DFT results

reactant complex of the gas-phase abstraction Sc(MeCp)3 + OH → Sc(cyclo[C(CH2)CHCHCHCH])(MeCp)2 + H2O, doublet state
functional: ωB97X-D3(BJ)
relative entropy at 298 K and 1 bar (vs. separated reactants): -121.9 J/(mol K)
r_Sc–O (extra reactant–reactant bond): 1.95 Å
MBO of the extra Sc–O bond between the two reactants: 1.03
sum of Hirshfeld charges on the atoms of the first reactant: 0.30 e
fragment spin population of reactant 1: 1.00

reactant complex of the gas-phase oxidative addition Rh(C2H4)Cp + PH3 → RhH(C2H4)(PH2)Cp, singlet spin state
functional: ωB97X-D3(BJ)
relative entropy at 298 K and 1 bar (vs. separated reactants): -157.6 J/(mol K)
sum of Hirshfeld charges on the atoms of the first reactant: -0.11 e

MoBr4···(CH3)3CNH2 reactant complex on the gas-phase protonolysis pathway to Mo((CH3)3CNH)Br3 + HBr, triplet electronic state
functional: ωB97X-D3(BJ)
relative entropy at 298 K and 1 bar (vs. separated reactants): -168.3 J/(mol K)
sum of Hirshfeld charges on the atoms of the first reactant: -0.18 e
fragment spin population of reactant 1: 1.96

reactant complex of the gas-phase oxidative addition Rh(Me-amd)(CO)2 + N2H4 → Rh(Me-amd)(NH2)2(CO)2, singlet; Me-amd: N,N'-dimethylacetamidinate
functional: ωB97X-D3(BJ)
relative entropy at 298 K and 1 bar (vs. separated reactants): -175.2 J/(mol K)
sum of Hirshfeld charges on the atoms of the first reactant: -0.11 e